First-principles data

* α-SiO2 (quartz) (10-10) with 7.6 vicinal Si–OH per nm², etch step (*O)2SiF2 + Cl2(g) → (*O)SiClF2 + *OCl (Cl2 breaking the Si-O back bond; once the site has reacted with 1 HF), 1.31 nm² slab model: transition-state theory on r2SCAN+rVV10 (remark: this method missed its lab check on barriers; a lower path may exist) log base 10 of the number of barrier crossings per second per open site from the gas at 25 °C and 1 Torr -44.1, log base 10 of the number of barrier crossings per second per open site from the gas at 250 °C and 1 Torr -24.3, log base 10 of the number of barrier crossings per second per open site from the gas at 600 °C and 1 Torr -13.6, log₁₀[k(25 °C)/s⁻¹] for reaction from the adsorbed complex -39.9, log₁₀[k(250 °C)/s⁻¹] for reaction from the adsorbed complex -17.7, log₁₀[k(600 °C)/s⁻¹] for reaction from the adsorbed complex -5.9
* (111) surface of germanium with every outermost atom terminated by a single hydrogen atom, etch step (*Ge)SiF3 + HCl(g) → *GeH + SiClF3(g) (HCl breaking the last Si-Ge back bond), 1.25 nm² slab model: transition-state theory on HSE06-D3(BJ)//r2SCAN+rVV10 (remark: r2SCAN+rVV10 missed its lab check on barriers) log base 10 of the number of barrier crossings per second per open site from the gas at 25 °C and 1 Torr -20.9, log base 10 of the number of barrier crossings per second per open site from the gas at 250 °C and 1 Torr -10.8, log base 10 of the number of barrier crossings per second per open site from the gas at 600 °C and 1 Torr -5.3, log₁₀[k(25 °C)/s⁻¹] for reaction from the adsorbed complex -15.2, log₁₀[k(250 °C)/s⁻¹] for reaction from the adsorbed complex -3.8
* (10-10)-oriented β-Si3N4 covered by NH2 and NH species at respective areal densities of 4.5 and 4.5 per nm², etch step (*N)3Si(OH) + H2O(g) → (*N)2Si(OH)2 + *NH (H2O breaking the Si-N back bond, with a neighbouring group of the surface as the proton's relay), 1.32 nm² slab model: transition-state theory on rev-vdW-DF2//r2SCAN+rVV10 (remark: r2SCAN+rVV10 missed its lab check on barriers) log base 10 of the number of barrier crossings per second per open site from the gas at 25 °C and 1 Torr -31.9, log base 10 of the number of barrier crossings per second per open site from the gas at 250 °C and 1 Torr -17.6, log base 10 of the number of barrier crossings per second per open site from the gas at 600 °C and 1 Torr -9.8, log₁₀[k(25 °C)/s⁻¹] for reaction from the adsorbed complex -30.7, log₁₀[k(250 °C)/s⁻¹] for reaction from the adsorbed complex -12.5, log₁₀[k(600 °C)/s⁻¹] for reaction from the adsorbed complex -2.9
* clean GaAs(001)-c(4×4)α surface, reaction Si2H6(g) → SiH3* + SiH3* (dissociative adsorption; SiH3 goes to the Ga atom and SiH3 to the As atom) at the two atoms of one dimer (bare Ga and bare As), mid-block dimer, 1.28 nm² periodic cell: transition-state theory on rev-vdW-DF2//r2SCAN+rVV10 (remark: r2SCAN+rVV10 missed its lab check on barriers) decadic logarithm of the rate per available site in 1/s, from the gas phase over the barrier, at 1 Torr and 400 °C -3.5, decadic logarithm of the rate per available site in 1/s, from the gas phase over the barrier, at 1 Torr and 550 °C -2.4, decadic logarithm of the rate per available site in 1/s, from the gas phase over the barrier, at 1 Torr and 700 °C -1.7, lg(k/s⁻¹), adsorbed state → TS, at 400 °C 4.5, lg(k/s⁻¹), adsorbed state → TS, at 550 °C 6.0, lg(k/s⁻¹), adsorbed state → TS, at 700 °C 7.0
* Si0.5Ge0.5(100)-(2×1) slab with every dimer atom bonded to a single Cl, etch step (*Si)SiCl3 + Cl(g) → *Si• + SiCl4(g) (Cl• breaking the last Si-Si back bond; once the site has reacted with 2 Cl2), one Si at the site starts with bonds of 2.05, 2.06 and 2.06 Å to Cl and 2.46 Å to another Si, simulation cell of 1.22 nm²: transition-state theory on HSE06-D3(BJ)//r2SCAN+rVV10 with a ωB97M-V cluster correction (remark: r2SCAN+rVV10 missed its lab check on barriers; includes the strain of a crowded layer; one random arrangement of the alloy; semilocal DFT tends to lower or remove radicals' barriers; without the halogen atom's spin-orbit coupling) log10 of the rate in s⁻¹ at which a free site reacts over the barrier with the gas at 1 Torr, 25 °C -2.4, log10 of the rate in s⁻¹ at which a free site reacts over the barrier with the gas at 1 Torr, 250 °C 0.4, log10 of the rate in s⁻¹ at which a free site reacts over the barrier with the gas at 1 Torr, 600 °C 2.0
* monoclinic HfO2(-111) with hydroxyl coverages of 2.3 OH/nm² (terminal) and 2.3 OH/nm² (bridging), reaction O-AlMeCl* + H2O → O-AlCl(OH)* + CH4 (co-reactant's ligand exchange; following O-H* + AlMe2Cl → O-AlMeCl* + CH4; the grafted Al is bonded to one O and one OH of the surface), lateral cell area of 1.31 nm²: transition-state theory on r2SCAN+rVV10 (remark: this method missed its lab check on barriers; a higher saddle may lie on the way; a lower path may exist; the barrier may be largely the molecule's release from another site) decadic logarithm of the rate per available site in 1/s, from the gas phase over the barrier, at 1 Torr and 400 °C -0.6, lg(k/s⁻¹), adsorbed state → TS, at 100 °C -9.8, lg(k/s⁻¹), adsorbed state → TS, at 200 °C -5.0, lg(k/s⁻¹), adsorbed state → TS, at 300 °C -1.9, lg(k/s⁻¹), adsorbed state → TS, at 400 °C 0.3